Simulation summary

According to r²SCAN on HSE06 geometries, $\mathrm{Li_{Ga}}$–$\mathrm{C_{O}}$ in beta-Ga$_{2}$O$_{3}$ (charge +1, spin 1/2, on the Ga site with 6 O at a mean 2.00 Å and the O site with 4 Ga at a mean 2.01 Å, about Cs symmetry, nucleus: Ga with 4 O at 1.82 to 1.90 Å, 2.94 Å from the atom with the most spin, mean of 2 alike) (remark: this charge is never the stable one) has a nuclear quadrupole coupling constant (NQCC) of gallium-69 of 16.6 MHz and a spin density integrated over the atom's Voronoi cell of 0.018 electrons.
According to r²SCAN on HSE06 geometries, the $\mathrm{Ca_{Ga}}$ defect in GaN (charge +1, spin 1, about Cs symmetry, nucleus: Ga with 4 N at 1.93 to 1.95 Å, 3.4 Å from the atom with the most spin, mean of 2 alike) has a nuclear quadrupole coupling constant (NQCC) of gallium-69 of -3.35 MHz and a spin density integrated over the atom's Voronoi cell of -0.002 electrons.